Task: estimate the r2SCAN result for interstitial-type O defect near the boundary of non-crystalline ZrO<sub>2</sub> on non-crystalline Al<sub>2</sub>O<sub>3</sub> (0.2 Å into the amorphous Al2O3 from interface 2, bonded to 1 Al + 1 O + 2 Zr at charge 0, bonded to 1 Al + 2 Zr at charge -2, Fermi level at the VBM of amorphous ZrO2, against O2 molecules) (remark: one site in one model; not converged with the cell's size; not checked against measurements).
Answer: defect formation energy E<sub>f</sub> for q = -2 3.20 eV

Q: What does r2SCAN give for C substituting for Hf near the a-HfO<sub>2</sub>/a-InGaZn<sub>4</sub>O<sub>7</sub> interface (1.2 Å into the amorphous HfO2 from interface 1, at a site bonded to 5 O, Fermi level at the VBM of amorphous InGaZn4O7, against graphite and hcp Hf) (remark: one site in one model; includes a wider rearrangement of the stack; not checked against measurements)?
A: The defect formation energy E<sub>f</sub> for q = +2 is 5.86 eV and the defect formation energy E<sub>f</sub> for q = +1 is 7.05 eV.

Task: estimate the rev-vdW-DF2 result for Co/Si-terminated CoSi<sub>2</sub>(110) with adsorbed CH<sub>3</sub>CCCHCCHCH (remark: this method missed its lab check).
Answer: formation energy referenced to gas-phase CH<sub>4</sub> and H<sub>2</sub> 7.01 eV

Q: What does r2SCAN give for near-interfacial V_O in an amorphous La<sub>2</sub>O<sub>3</sub>/HfO<sub>2</sub> bilayer, both layers amorphous (2.3 Å deep in a-HfO<sub>2</sub> from interface 1, bonded to 3 Hf, for E<sub>F</sub> at the valence band edge of a-La<sub>2</sub>O<sub>3</sub> and O<sub>2</sub> molecules as the reservoir) (remark: one site in one model; not converged with the cell's size; a lower structure may be missing; not checked against measurements)?
A: The defect formation energy E<sub>f</sub> for q = +2 is 0.43 eV.